Calculated properties

Ta3V2B6 (Cmmm) | the Boltzmann equation for a metal (r2SCAN, scaled by Ziman's formula, with PBEsol's spin-orbit correction) | electrical resistivity due to phonon scattering at 77 K in the Ziman approximation, using r2SCAN with any correction for spin-orbit interaction 1.01 μΩ·cm
HfGe (Pnma) | the Boltzmann equation for a metal (r2SCAN, scaled by Ziman's formula, with PBEsol's spin-orbit correction) | electrical resistivity due to phonon scattering at 77 K in the Ziman approximation, using r2SCAN with any correction for spin-orbit interaction 7.36 μΩ·cm
tetragonal Hf2ZrSb (P42/mmc, No. 131), spin-orbit: if heavy | the Boltzmann equation for a metal (r2SCAN, scaled by Ziman's formula, with PBEsol's spin-orbit correction) | electrical resistivity due to phonon scattering at 77 K in the Ziman approximation, using r2SCAN with any correction for spin-orbit interaction 18.62 μΩ·cm
ScSn2 (I41/amd) | the Boltzmann equation for a metal (r2SCAN, scaled by Ziman's formula, with PBEsol's spin-orbit correction) | electrical resistivity due to phonon scattering at 77 K in the Ziman approximation, using r2SCAN with any correction for spin-orbit interaction 5.92 μΩ·cm
Ta2W5 (R-3m) | the Boltzmann equation for a metal (r2SCAN, scaled by Ziman's formula, with PBEsol's spin-orbit correction) | electrical resistivity due to phonon scattering at 77 K in the Ziman approximation, using r2SCAN with any correction for spin-orbit interaction 0.69 μΩ·cm
hexagonal ReIr (P-6m2, No. 187) | the Boltzmann equation for a metal (r2SCAN, scaled by Ziman's formula, with PBEsol's spin-orbit correction) | electrical resistivity due to phonon scattering at 77 K in the Ziman approximation, using r2SCAN with any correction for spin-orbit interaction 1.39 μΩ·cm
orthorhombic TaFeP (Pnma, No. 62) | the Boltzmann equation for a metal (r2SCAN, scaled by Ziman's formula, with PBEsol's spin-orbit correction) | electrical resistivity due to phonon scattering at 77 K in the Ziman approximation, using r2SCAN with any correction for spin-orbit interaction 5.51 μΩ·cm
tetragonal In4As3Te (I-42m, No. 121) | the Boltzmann equation for a metal (r2SCAN, scaled by Ziman's formula, with PBEsol's spin-orbit correction) | electrical resistivity due to phonon scattering at 77 K in the Ziman approximation, using r2SCAN with any correction for spin-orbit interaction 8.85 μΩ·cm
Ge5Te6 (R-3m) | the Boltzmann equation for a metal (r2SCAN, scaled by Ziman's formula, with PBEsol's spin-orbit correction) | electrical resistivity due to phonon scattering at 77 K in the Ziman approximation, using r2SCAN with any correction for spin-orbit interaction 28.72 μΩ·cm
TiNiIr2 (Cmmm), spin-orbit: if heavy | the Boltzmann equation for a metal (r2SCAN, scaled by Ziman's formula, with PBEsol's spin-orbit correction) | electrical resistivity due to phonon scattering at 77 K in the Ziman approximation, using r2SCAN with any correction for spin-orbit interaction 3.38 μΩ·cm
rhombohedral Ac2PtSe (R-3m, No. 166) | the Boltzmann equation for a metal (r2SCAN, scaled by Ziman's formula, with PBEsol's spin-orbit correction) | electrical resistivity due to phonon scattering at 77 K in the Ziman approximation, using r2SCAN with any correction for spin-orbit interaction 11.91 μΩ·cm
antiperovskite La3PbC | the Boltzmann equation for a metal (r2SCAN, scaled by Ziman's formula, with PBEsol's spin-orbit correction) | electrical resistivity due to phonon scattering at 77 K in the Ziman approximation, using r2SCAN with any correction for spin-orbit interaction 18.07 μΩ·cm
rhombohedral PtS (R-3m, No. 166), spin-orbit: if heavy | the Boltzmann equation for a metal (r2SCAN, scaled by Ziman's formula, with PBEsol's spin-orbit correction) | electrical resistivity due to phonon scattering at 77 K in the Ziman approximation, using r2SCAN with any correction for spin-orbit interaction 3.80 μΩ·cm
cubic AuCdIn (F-43m, No. 216) | the Boltzmann equation for a metal (r2SCAN, scaled by Ziman's formula, with PBEsol's spin-orbit correction) | electrical resistivity due to phonon scattering at 77 K in the Ziman approximation, using r2SCAN with any correction for spin-orbit interaction 1.40 μΩ·cm
orthorhombic Ta3Mo (Immm, No. 71) | the Boltzmann equation for a metal (r2SCAN, scaled by Ziman's formula, with PBEsol's spin-orbit correction) | electrical resistivity due to phonon scattering at 77 K in the Ziman approximation, using r2SCAN with any correction for spin-orbit interaction 2.57 μΩ·cm
orthorhombic ScZr2Sb (Cmcm, No. 63) | the Boltzmann equation for a metal (r2SCAN, scaled by Ziman's formula, with PBEsol's spin-orbit correction) | electrical resistivity due to phonon scattering at 77 K in the Ziman approximation, using r2SCAN with any correction for spin-orbit interaction 12.35 μΩ·cm